First-principles data

* (Mg, Ta)-codoped w-GaN with Mg on 25% and Ta on 12.5% of cation sites, stress-free, one quasi-random Ga30Mg12Ta6N48 cell: r2SCAN+rVV10 mean Born effective charge of Ga (perpendicular to c) 2.73 e, mean Born effective charge of Ga (along c) 2.78 e, mean Born effective charge of Ta (perpendicular to c) 3.74 e, mean Born effective charge of Ta (along c) 4.25 e, mean Born effective charge of Mg (perpendicular to c) 1.85 e, mean Born effective charge of Mg (along c) 2.08 e
* vacancy-compensated Ga-doped ZrO2 (monoclinic, P21/c) with 6.25% Ga on cation sites and 1.56% vacancies on O sites, clamped to the polar phase's (111) plane at +3% biaxial strain, in its own lowest orientation, one quasi-random Zr30Ga2O63 cell: r2SCAN+rVV10 mean Born effective charge of Ga 3.52 e, mean Born effective charge of Zr 5.28 e, mean Born effective charge of O -2.63 e